Computed values

compound & symmetry & case & functional & calculated bandgap [eV] \\
\hline
Hg4Zn4SeSTe6 & P1 & +3.6% biaxial strain parallel to (001) & HSE06 & 0.42 \\
Ba6ZrO8 & Fm-3m & +6.75% shear strain between [110] and [001] & B3PW91 & 4.31 \\